Calculated properties

Q: What does DFT-HSE06 give for PPd₃Y [I4mm]?
A: The lowest zone-centre optic mode frequency (negative when imaginary) is 104.5 cm-1.

Q: What does PET-OMat-S (machine-learned potential) give for Cu₆S₄Se₄SnW [Imm2]?
A: The lowest zone-centre optic mode frequency (negative when imaginary) is 46.85 cm-1.